Calculated properties

Formula	Space group	Method	θ_D^el [K]
BeTe2Zn	Cm, #8	PBEsol	266.4
SrPtSn3	Fmm2	r2SCAN	178.7
AlNbNiRu	I-4m2, #119	PBEsol	393.0
AgPS4Zn	I-4, #82	PBEsol	262.6
LaPt3Rh2	Cmmm, #65	PBEsol	314.8
CoCrTi2	Fm-3m, #225	PBEsol	462.1
GaAl2B2As5	R3m	PBEsol	419.4
Si5Ge3Sn2	Cm	PET-OMAD-S (machine-learned potential)	337.8
RbNbI2Cl4	P-1	PET-OMAD-S (machine-learned potential)	100.0
La2Mg3Pd2	C2/m, #12	PBEsol	241.8
MgCd3Ti4N8	P1	PET-OMat-S+D3(BJ) (machine-learned potential)	424.1
Pd3Se4	C2/m, #12	r2SCAN	220.0